Simulation summary

GGA-PBEsol gives In2SnTe4S (P1, No. 1) a transverse elastic wave velocity in the polycrystal of 1.286 km s⁻¹ and a Debye temperature from elastic constants of 129.5 K. GGA-PBEsol predicts that ordered Eu5Mg0.5Cd0.5 (I4/mmm, No. 139) has a transverse elastic wave velocity in the polycrystal of 1.467 km s⁻¹ and a Debye temperature from elastic constants of 147.7 K. MACE-MPA-0 (machine-learned potential) predicts that ordered Cd0.75Zn0.25Te0.25S0.75 (Pmm2, No. 25) has a transverse elastic wave velocity in the polycrystal of 1.829 km s⁻¹ and a Debye temperature from elastic constants of 204.1 K. PET-OMat-S (machine-learned potential) predicts that ordered LaCu2Zn0.5Hg1.5 (C222, No. 21) has a transverse elastic wave velocity in the polycrystal of 1.309 km s⁻¹ and a Debye temperature from elastic constants of 160.2 K. r²SCAN gives Be3Hg2Se3Te2 (Cm, No. 8) a transverse elastic wave velocity in the polycrystal of 2.051 km s⁻¹ and a Debye temperature from elastic constants of 237.5 K. GGA-PBEsol gives InGaBSb3 (Cm) a transverse elastic wave velocity in the polycrystal of 2.396 km s⁻¹ and a Debye temperature from elastic constants of 266.9 K. HSE predicts that InGa3NAs3 (Pm, No. 6) has a transverse elastic wave velocity in the polycrystal of 2.853 km s⁻¹ and a Debye temperature from elastic constants of 344.0 K. GGA-PBEsol predicts that ZnIn3AsS4 (P1, No. 1) has a transverse elastic wave velocity in the polycrystal of 2.022 km s⁻¹ and a Debye temperature from elastic constants of 228.5 K. GGA-PBEsol predicts that Ba3ZnCdSb4 (Cm, No. 8) has a transverse elastic wave velocity in the polycrystal of 1.842 km s⁻¹ and a Debye temperature from elastic constants of 190.2 K. PET-MAD-S 1.6 (machine-learned potential) gives Al4InP4Sb (I-4) a transverse elastic wave velocity in the polycrystal of 3.375 km s⁻¹ and a Debye temperature from elastic constants of 392.3 K. PET-OMat-S (machine-learned potential) gives Al6C3Te2S (C2, No. 5) a transverse elastic wave velocity in the polycrystal of 3.723 km s⁻¹ and a Debye temperature from elastic constants of 471.3 K. DFT-LDA predicts that In2Al3P5 (I-4m2) has a transverse elastic wave velocity in the polycrystal of 3.444 km s⁻¹ and a Debye temperature from elastic constants of 408.7 K. SevenNet-l3i5 (machine-learned potential) predicts that Mg3Ta2NbPt6 (Cmmm, No. 65) has a transverse elastic wave velocity in the polycrystal of 1.679 km s⁻¹ and a Debye temperature from elastic constants of 220.0 K. PET-MAD-S 1.6 (machine-learned potential) predicts that Sc3ZnAlIn (I4/mmm, No. 139) has a transverse elastic wave velocity in the polycrystal of 2.761 km s⁻¹ and a Debye temperature from elastic constants of 337.1 K. MACE-MPA-0 (machine-learned potential) predicts that SrPb4Se4S (Immm, No. 71) has a transverse elastic wave velocity in the polycrystal of 1.795 km s⁻¹ and a Debye temperature from elastic constants of 192.0 K. GGA-PBEsol predicts that TiNi2Si2 (P4/mbm, No. 127) has a transverse elastic wave velocity in the polycrystal of 3.439 km s⁻¹ and a Debye temperature from elastic constants of 501.7 K. DFT-LDA predicts that Sn2Si2CGe3 (Pmm2, No. 25) has a transverse elastic wave velocity in the polycrystal of 3.065 km s⁻¹ and a Debye temperature from elastic constants of 370.9 K. GGA-PBEsol gives GaAlNP (Cc, No. 9) a transverse elastic wave velocity in the polycrystal of 4.200 km s⁻¹ and a Debye temperature from elastic constants of 565.3 K. GGA-PBEsol predicts that Cu2CdGeTeSSe2 (Cm) has a transverse elastic wave velocity in the polycrystal of 2.072 km s⁻¹ and a Debye temperature from elastic constants of 243.5 K. HSE gives ordered Mo0.5W0.5O3 (P-1, No. 2) a transverse elastic wave velocity in the polycrystal of 2.394 km s⁻¹ and a Debye temperature from elastic constants of 329.2 K. GGA-PBEsol predicts that Ba2SrZn3O6 (C2) has a transverse elastic wave velocity in the polycrystal of 2.434 km s⁻¹, a Debye temperature from elastic constants of 323.5 K and a hole effective mass mh* harmonically averaged over directions of 2.485 m_e. PET-OMAD-S (machine-learned potential) gives Cu3PtCd8 (Pm-3m) a transverse elastic wave velocity in the polycrystal of 1.307 km s⁻¹ and a Debye temperature from elastic constants of 162.4 K. PET-OMAD-S (machine-learned potential) predicts that Mg2Y2Ag3Au (I4mm, No. 107) has a transverse elastic wave velocity in the polycrystal of 1.860 km s⁻¹ and a Debye temperature from elastic constants of 227.6 K. GGA-PBEsol predicts that Sr2Al2Si2P3N3 (P1) has a transverse elastic wave velocity in the polycrystal of 3.827 km s⁻¹ and a Debye temperature from elastic constants of 497.0 K. PET-OMAD-S (machine-learned potential) predicts that Pt4Al7Sn (P-43m, No. 215) has a transverse elastic wave velocity in the polycrystal of 2.087 km s⁻¹ and a Debye temperature from elastic constants of 268.8 K. GGA-PBEsol gives ordered Mg0.5Cd0.5Se0.25Te0.75 (Fmm2, No. 42) a transverse elastic wave velocity in the polycrystal of 1.667 km s⁻¹ and a Debye temperature from elastic constants of 175.9 K. r²SCAN predicts that CuAgAl2Te4 (I-4) has a transverse elastic wave velocity in the polycrystal of 2.042 km s⁻¹ and a Debye temperature from elastic constants of 221.5 K. GGA-PBEsol predicts that Ge5Se6 (C2/m, No. 12) has a transverse elastic wave velocity in the polycrystal of 2.127 km s⁻¹ and a Debye temperature from elastic constants of 252.3 K. PET-OMat-S (machine-learned potential) predicts that InGaAl4N5As (Cm) has a transverse elastic wave velocity in the polycrystal of 3.887 km s⁻¹ and a Debye temperature from elastic constants of 545.5 K. PET-OMat-S (machine-learned potential) gives ordered Sc0.375In0.375Al0.125Ga0.125N (P2/m, No. 10) a transverse elastic wave velocity in the polycrystal of 3.914 km s⁻¹ and a Debye temperature from elastic constants of 574.4 K. GGA-PBEsol gives CsTaOBr3Cl (P1, No. 1) a transverse elastic wave velocity in the polycrystal of 1.341 km s⁻¹ and a Debye temperature from elastic constants of 144.2 K. Stillinger-Weber (force field) predicts that ordered Cd0.5Hg0.25Zn0.25Te0.5Se0.25S0.25 (Pmm2, No. 25) has a transverse elastic wave velocity in the polycrystal of 1.950 km s⁻¹ and a Debye temperature from elastic constants of 212.5 K.